First-principles data

- rhombohedral SrMgAgAu (R3m, #160): r2SCAN meta-GGA calculated energy band gap 0.00 eV
- FeSb4 (C2221): HSE06 hybrid DFT calculated energy band gap 0.84 eV
- rhombohedral La4Rh2I (R-3m, #166): r2SCAN+rVV10 calculated energy band gap 0.00 eV
- tetragonal RaMn2As2 (I4/mmm, #139): HSE06 hybrid DFT calculated energy band gap 1.10 eV
- tetragonal Cu2PdSnSe4 (I-42m, #121): HSE06 hybrid DFT calculated energy band gap 0.00 eV
- orthorhombic Fr2PuO3 (Cmc21, #36): HSE06 hybrid DFT calculated energy band gap 3.15 eV
- cubic K6CdF8 (Fm-3m, #225): HSE06 hybrid DFT calculated energy band gap 6.81 eV
- hexagonal Hf3ZnC2 (P63/mmc, #194): r2SCAN meta-GGA calculated energy band gap 0.00 eV
- tetragonal Rh2AuIn (P4/mmm, #123): HSE06 hybrid DFT calculated energy band gap 0.00 eV
- monoclinic (NH4)2PaF7 (P21/c, #14): HSE06 hybrid DFT calculated energy band gap 6.31 eV
- trigonal CuScTe2 (P3m1, #156): r2SCAN+rVV10 calculated energy band gap 0.38 eV
- tetragonal WOCl4 (I4, #79): HSE06 hybrid DFT calculated energy band gap 2.90 eV
- double perovskite Nd2NiMnO6: r2SCAN+U (remark: 4f levels left out) calculated energy band gap 1.94 eV
- trigonal NiMn2O8 (P-3, #147): GW (G0W0 from r2SCAN) calculated energy band gap 2.27 eV
- orthorhombic CaMg4 (Immm, #71): r2SCAN meta-GGA calculated energy band gap 0.00 eV
- orthorhombic FeAlO3: HSE06 hybrid DFT calculated energy band gap 3.64 eV
- BaMg2Ti2O7 (Imm2): r2SCAN meta-GGA calculated energy band gap 2.69 eV
- tetragonal ordered Cd0.5Zn0.5Te (I-42d, #122): GW (G0W0 from r2SCAN) calculated energy band gap 2.08 eV
- tetragonal Li2Ti2CoRhSi2 (P-4m2, #115): HSE06 hybrid DFT calculated energy band gap 1.62 eV
- orthorhombic TaBr2Cl2 (Immm, #71): HSE06 hybrid DFT calculated energy band gap 2.13 eV
- orthorhombic PrFe(CN)6·4H2O (Cmcm, #63): HSE06 hybrid DFT (remark: 4f levels left out) calculated energy band gap 2.95 eV
- triclinic Mn3Sb5O9I3 (P-1, #2): r2SCAN+U+rVV10 calculated energy band gap 2.56 eV
- tetragonal FrSeH (I4/m, #87): HSE06 hybrid DFT calculated energy band gap 3.71 eV
- triclinic CsVS3 (P-1, #2): r2SCAN+rVV10 calculated energy band gap 0.55 eV